DFT results

When trigonal Ta2Zn4O9 (P-3c1) is calculated with DFT-HSE06, the theoretical E_gap is 4.81 eV.
We ran r2SCAN+rVV10 on monoclinic P2S3 (P21/c) and found that its maximum directional lattice thermal conductivity at 300 K from the Boltzmann transport equation with r2SCAN is 10.18 W m⁻¹ K⁻¹.
When rhombohedral ordered Cd0.8Zn0.2S (R3m) is calculated with DFT-HSE06, the theoretical smallest direct band-gap energy Eg,dir is 2.19 eV, the theoretical density is 4.60 g/cm³ and the signed distance to the hull of all other phases (positive above) is 21 meV/atom.
We ran phonons alone in r2SCAN, at 300 K on monoclinic Cu3SrAs2 (C2/m) and found that its r2SCAN electron mean free path at 300 K is 6.1 nm.
We ran r2SCAN+U on the (10-12) surface of Ni4Ta2O9 (P-3c1) and found that its ionization energy is 6.75 eV.
We ran DFT-r2SCAN on tetragonal Fe5SiB2 (I4/mcm) and found that its TDDFT absorption depth at 30.4 nm is 23.5 nm, its TDDFT absorption depth at 58.4 nm is 7.5 nm, its TD-DFT reflectivity R at λ = 30.4 nm is 0.78 % and its TD-DFT reflectivity R at λ = 58.4 nm is 24.3 %.
When monoclinic InCuBaF7 (C2/c) is calculated with r2SCAN+U (remark: the magnetic order is undecided), the largest local moment is 0.79 μB, the saturation magnetic polarisation Js is 0.08 T and the energy by which FM order is favored over the best competing order is 0.0 meV per magnetic atom.
We ran r2SCAN+U on tetragonal Mn2Ca3Si3O12 (I41/a) and found that its G is 64 GPa and its elastic modulus is 167 GPa.
When tetragonal HfLa4N5 (I4) is calculated with r2SCAN, for the best-conducting or the mean polarisation, the lowest plasmon energy for the most conductive or the average polarisation is 1.20 eV.
We ran r2SCAN+rVV10 on orthorhombic InSmS3 (Pnma) and found that its G is 42 GPa and its elastic modulus is 109 GPa.
When monoclinic InBiBa4O8 (C2/m) is calculated with DFT-HSE06, the formation energy is -2.15 eV/atom.
When chalcopyrite ZnSiAs2 (I-42d) is calculated with HSE06, on the structure from r2SCAN+rVV10, the ε∞ (HSE06) is 10.21. Measurements on ZnSiAs2 (I-42d) find an electronic permittivity of 10.475 (along c).
When monoclinic In2CdCu2Se5 (Cm) is calculated with DFT-HSE06, the theoretical E_gap is 0.57 eV.
We ran r2SCAN+rVV10 on monoclinic ScEr3S6 (P21/m) (remark: 4f moments left out) and found that its magnetic moment per atom is 0.00 μ_B/atom.
We ran DFT-r2SCAN on cubic Mn2ZnTe4 (Fd-3m) and found that its largest local moment is 4.13 μB, its saturation magnetic polarisation Js is 0.49 T, its magnitude of the spin polarization at the Fermi level is 99 % and its energy by which FM order is favored over the best competing order is 68 meV per magnetic atom.
We ran DFT-r2SCAN on monoclinic NbTa5C6 (C2/m) and found that its theoretical density is 13.30 g/cm³, its signed distance to the hull of all other phases (positive above) is 5 meV/atom, its cohesive energy of the solid is 8.31 eV/atom and its DOS at EF is 0.28 per eV per atom.